Computed values

B3LYP-D4/C-PCM with no outer waters gives the aqueous [Ag(CH2N5)(OH)]⁻ ion (linear, singlet, ligand bound by 1 ring N; ligand, in any protonation state: 5-aminotetrazolate) a silver–ring nitrogen bond length of 2.085 Å and a silver–hydroxide bond length of 2.072 Å. B3LYP-D4/C-PCM with no outer waters gives the aqueous [Ag(CH2N5)2]⁻ ion (linear, singlet, ligand bound by 2 ring N; ligand, in any protonation state: 5-aminotetrazolate) a silver–ring nitrogen bond length of 2.084 Å.